formula	space group	functional	result
Al3Au4MgCa2	P-4m2	r²SCAN	plasma energy ħω_p 5.16 eV; vF,rms 6.53 ×10⁵ m/s; figure of merit ρ0λ 12.7 ×10⁻¹⁶ Ω m²; lowest free-carrier plasma energy 4.15 eV; largest intraband plasma frequency 5.59 eV; ρλ product along the best axis 10.8 ×10⁻¹⁶ Ω m²
GaZnYLa	F-43m	r²SCAN	plasma energy ħω_p 3.41 eV; vF,rms 3.83 ×10⁵ m/s; figure of merit ρ0λ 18.3 ×10⁻¹⁶ Ω m²
Al3CoZr3Si2	P-62m	r²SCAN	plasma energy ħω_p 2.86 eV; vF,rms 3.47 ×10⁵ m/s; figure of merit ρ0λ 23.1 ×10⁻¹⁶ Ω m²; lowest free-carrier plasma energy 2.69 eV; largest intraband plasma frequency 2.94 eV; ρλ product along the best axis 22.9 ×10⁻¹⁶ Ω m²
Rh6ScAs4	P-6m2	r²SCAN	plasma energy ħω_p 2.53 eV; vF,rms 2.72 ×10⁵ m/s; figure of merit ρ0λ 22.3 ×10⁻¹⁶ Ω m²; lowest free-carrier plasma energy 2.46 eV; largest intraband plasma frequency 2.66 eV; ρλ product along the best axis 21.3 ×10⁻¹⁶ Ω m²
Zn3PdCa	Cmcm	r²SCAN	plasma energy ħω_p 4.66 eV; vF,rms 5.61 ×10⁵ m/s; figure of merit ρ0λ 13.9 ×10⁻¹⁶ Ω m²; lowest free-carrier plasma energy 4.03 eV; largest intraband plasma frequency 5.22 eV; ρλ product along the best axis 11.7 ×10⁻¹⁶ Ω m²
Pb2GeSbS5	Cmc2_1	r2SCAN+rVV10	plasma energy ħω_p 2.57 eV; vF,rms 7.41 ×10⁵ m/s; figure of merit ρ0λ 63.0 ×10⁻¹⁶ Ω m²; lowest free-carrier plasma energy 0.53 eV; largest intraband plasma frequency 4.30 eV; ρλ product along the best axis 24.1 ×10⁻¹⁶ Ω m²
RhBa	Cmcm	r²SCAN	plasma energy ħω_p 2.97 eV; vF,rms 4.15 ×10⁵ m/s; figure of merit ρ0λ 26.0 ×10⁻¹⁶ Ω m²; lowest free-carrier plasma energy 2.01 eV; largest intraband plasma frequency 4.17 eV; ρλ product along the best axis 14.8 ×10⁻¹⁶ Ω m²
Ba5YO6	C2/m	r²SCAN	plasma energy ħω_p 2.56 eV; vF,rms 5.44 ×10⁵ m/s; figure of merit ρ0λ 42.1 ×10⁻¹⁶ Ω m²; lowest free-carrier plasma energy 2.04 eV; largest intraband plasma frequency 3.17 eV; ρλ product along the best axis 29.0 ×10⁻¹⁶ Ω m²